## Co3Rh3MoTi in P4mm, #99, +0.8% equibiaxial strain in (001)
DFT (PBEsol) results
lattice constant a: 3.716 Å
lattice constant c: 7.274 Å
density: 10.40 g/cm³
mean distance to the nearest neighbour: 2.538 Å
shortest distance from Mo to its first shell of neighbours: 2.471 Å
longest distance from Mo to its first shell of neighbours: 2.628 Å

## ordered Ge1.5Si1.5N4 in P31c, #159, +3% equibiaxial strain in (0001)
DFT (r2SCAN) results
electron effective mass: 0.34 electron masses

## CdZnO2 in P3m1, +1.5% biaxial strain in the (0001) plane, other dimensions held
revPBE results
energy relative to the unstrained cell: 4.650 meV/atom
mean in-plane stress, positive in tension: 3.083 GPa

## rutile HfO2
PBE0@PBE results
calculated band gap: 6.67 eV
experiment: HfO2 (phase not stated): band gap = 5.78 eV

## ZnPdAu3Co3 in P4mm, #99
MACE-MPA-0 (machine-learned potential) results
remark: without LO-TO splitting
highest zone-center phonon: 202 cm⁻¹

## CoMnPr in Ima2, #46, -1.2% equibiaxial strain in (001)
MACE-MPA-0 (machine-learned potential) results
remark: doubtful: it relaxed to a cell whose proportions differ from the given one's by over 8%
energy relative to the unstrained cell: 1.466 meV/atom
mean in-plane stress, positive in tension: -1.124 GPa

## TiW2HfSi4 in Pm, #6
DFT (PBE) results
density of states within about 0.2 eV of the Fermi level: 0.344 states/eV per atom

## Sn4SSeTe2 in P2/m, #10
DFT (PBE) results
density: 5.919 g/cm³
mean distance to the nearest neighbour: 3.035 Å
lattice constant a: 7.554 Å
lattice constant b: 4.374 Å
lattice constant c: 7.577 Å
β of the conventional cell: 109.5 °

## PdLi2H4 in I4/mmm, #139, +3% equibiaxial strain in (001)
DFT (PBE) results
volume: 10.0 Å³ per atom

## PtNa2O2 in Immm, #71, under uniaxial strain of +0.5% in the [001] direction
DFT (PBEsol) results
calculated smallest direct gap: 1.872 eV

## AlCo2Ti in P4/mmm, #123, under uniaxial strain of -4.5% in the [001] direction
DFT (LDA) results
volume: 11.4 Å³ per atom

## TaFeBa2O6 in P4/mmm, #123, +2.4% strain along [100], no Poisson relaxation
DFT (PBE) results
remark: not the ground state
magnetic moment: 0.43 μB per atom

## Mo2SSe3 in P3m1
PBE+D3(BJ) results
electron effective mass: 0.55 electron masses

## SbVBr8 in P2, #3
PBE+D3(BJ) results
calculated band gap: 0.24 eV

## GaI in C2/m
HSE06@PBE results
calculated smallest direct gap: 1.598 eV

## FeNaAs in P4/nmm, #129, under uniaxial strain of +1% in the [001] direction
DFT (PBE) results
remark: doubtful
lattice constant a: 3.919 Å
lattice constant c: 6.962 Å
density: 4.776 g/cm³
mean distance to the nearest neighbour: 2.558 Å
shortest distance from Na to its first shell of neighbours: 2.991 Å
longest distance from Na to its first shell of neighbours: 3.270 Å
experiment: unstrained FeNaAs (anti-PbFCl structure, P4/nmm): a = 3.949, c = 7.04 Å (Na-deficient)

## YLaAl2O6 in P-3m1
HSE06@PBE results
calculated band gap: 5.16 eV

## B3Ta3N8 in P-6, #174
DFT (PBEsol) results
electron effective mass: 1.05 electron masses

## WMoO6 in Fm-3m, -2.4% biaxial strain in the (001) plane
DFT (PBEsol) results
remark: doubtful: the gap is so narrow that the bands may be inverted
electron effective mass: 0.21 electron masses

## CrBr3, 2D sheet, +0.5% in-plane biaxial strain
r2SCAN+rVV10 results
remark: doubtful
electron affinity: 4.93 eV

## Bi2Mg2Ba in P-3m1, #164, under uniaxial strain of +1.2% in the [0001] direction
DFT (LDA) results
mean transverse strain: -0.285 %

## ordered Na0.25Li1.75O in P-43m, #215, +1.5% [110]/[001] shear strain
HSE06@PBE results
calculated band gap: 6.04 eV

## TiZrSr2O6 in Amm2, #38
MACE-MPA-0 (machine-learned potential) results
formation energy: -3.31 eV per atom

## NiCoFe2 in P4/mmm, #123
DFT (LDA) results
density of states at the Fermi level: 1.232 states/eV per atom
mean Fermi velocity: 2.533 10⁵ m/s
largest spin moment on one atom: 1.971 μB